DFT results

Crystal; Space group; Method; Remark; Result
NbCo₃Te₄; P4̄3m, no. 215; PBEsol; -; mean density of states in a window of roughly ±0.2 eV centred on E_F 0.760 states/eV per atom
1T-TiS2; P-3m1; GFN1-xTB (tight binding); doubtful: it relaxed to a cell whose proportions differ from the given one's by over 8%; "mean density of states in a window of roughly ±0.2 eV centred on E_F 1.670 states/eV per atom; ⟨v_F⟩ 0.512 10⁵ m/s"
LaFeGa5; P4/mmm; optB88-vdW; "not the ground state; doubtful"; mean density of states in a window of roughly ±0.2 eV centred on E_F 0.470 states/eV per atom
IrRe3; Pm-3m; r²SCAN; doubtful; "mean density of states in a window of roughly ±0.2 eV centred on E_F 0.647 states/eV per atom; ⟨v_F⟩ 5.851 10⁵ m/s"